DFT results

Crystal; Space group; Functional; Average interband ε₂ between 800 and 2500 nm
Ga3Ir4ScY2; P-4m2; r2SCAN meta-GGA; 26
Ga4MoRu5; P4/mmm; r2SCAN meta-GGA; 26
AgSi4Ti4; C2/m; r2SCAN meta-GGA; 37
Ca2HfSb4Sc; P2/m; r2SCAN+rVV10; 15